Computed values

Formula; Space group; Functional; Result; experimental value
BaSb2O6; P-31m; r²SCAN; "density 5.56 g/cm³; energy above competing phases -155 meV/atom; cohesive energy 4.76 eV/atom"; -
Ni2Si; Pnma; r²SCAN; "density 7.56 g/cm³; energy above competing phases -44 meV/atom; cohesive energy 5.19 eV/atom; states at Fermi level 0.47 per eV per atom"; density 7.27 g/cm³ (δ)
Ti3VC4; R-3m; r²SCAN; "density 5.14 g/cm³; energy above competing phases 12 meV/atom; cohesive energy 7.02 eV/atom; states at Fermi level 0.29 per eV per atom"; -
ScHf6N; #15; r²SCAN; "density 11.68 g/cm³; energy above competing phases 30 meV/atom; cohesive energy 6.44 eV/atom; states at Fermi level 0.69 per eV per atom"; -
Sr2PdO3; #71; r²SCAN; "density 6.05 g/cm³; energy above competing phases -39 meV/atom; cohesive energy 4.97 eV/atom"; density 6.06 g/cm³ (X-ray density, X-ray powder diffraction)
Fe3Ni12Zn; #123; r²SCAN; "density 8.95 g/cm³; energy above competing phases 0 meV/atom; cohesive energy 4.59 eV/atom; states at Fermi level 0.48 per eV per atom"; -
ZnC4O4·2H2O; C2/c; r2SCAN+rVV10; "density 2.43 g/cm³; energy above competing phases 229 meV/atom; cohesive energy 4.81 eV/atom"; -
RbFe2Te3; Cmcm; r²SCAN; "density 4.88 g/cm³; energy above competing phases -22 meV/atom; cohesive energy 3.32 eV/atom"; -
Li2Sr2Sn3; #63; r²SCAN; "density 4.57 g/cm³; energy above competing phases 28 meV/atom; cohesive energy 2.97 eV/atom; states at Fermi level 0.45 per eV per atom"; -
alarsite (AlAsO4); -; r2SCAN+rVV10; "density 3.45 g/cm³; energy above competing phases 35 meV/atom; cohesive energy 5.24 eV/atom"; density 3.32 g/cm³ (alarsite)
TaCo4Ga3; #139; r²SCAN; "density 10.56 g/cm³; energy above competing phases 15 meV/atom; cohesive energy 4.69 eV/atom; states at Fermi level 0.27 per eV per atom"; -
rosiaite-type SrSb2O6; -; r²SCAN; "density 5.42 g/cm³; energy above competing phases -104 meV/atom; cohesive energy 4.74 eV/atom"; -
Hf5Te4; #87; r²SCAN; "density 10.69 g/cm³; energy above competing phases 27 meV/atom; cohesive energy 5.26 eV/atom; states at Fermi level 0.58 per eV per atom"; -
ZrTa3C4; Pm-3m; r²SCAN; "density 12.29 g/cm³; energy above competing phases 25 meV/atom; cohesive energy 8.27 eV/atom; states at Fermi level 0.28 per eV per atom"; -
Nb6FeAl; Pm-3; r2SCAN+rVV10; "density 7.89 g/cm³; energy above competing phases 29 meV/atom; cohesive energy 6.27 eV/atom; states at Fermi level 0.75 per eV per atom"; -
ScFe2Si2; #57; r²SCAN; "density 5.37 g/cm³; energy above competing phases -45 meV/atom; cohesive energy 5.11 eV/atom"; -